Simulation summary

r2SCAN predicts that La5Sn3I (space group P63/mcm, hexagonal) has a shear modulus of 30.8 GPa, an elastic modulus of 77.1 GPa, a Poisson's ratio of 0.25, a theoretical density of 6.57 g/cc, a K of 50.7 GPa and a Ranganathan–Ostoja-Starzewski anisotropy index of 0.14.
r2SCAN predicts that alpha-PbAlO(BO3) has a shear modulus of 53.4 GPa, an elastic modulus of 133 GPa, a Poisson's ratio of 0.25, a theoretical density of 6.32 g/cc, a K of 77.7 GPa and a Ranganathan–Ostoja-Starzewski anisotropy index of 3.2.
r2SCAN gives V3GeN (space group Cmcm, orthorhombic) a shear modulus of 84.4 GPa, an elastic modulus of 223 GPa, a Poisson's ratio of 0.32, a theoretical density of 6.78 g/cc, a K of 204 GPa and a Ranganathan–Ostoja-Starzewski anisotropy index of 1.3.
r2SCAN gives Y2Pd6B (space group R-3m, rhombohedral) a shear modulus of 40.7 GPa, an elastic modulus of 112 GPa, a Poisson's ratio of 0.37, a theoretical density of 9.43 g/cc, a K of 146 GPa and a Ranganathan–Ostoja-Starzewski anisotropy index of 0.62.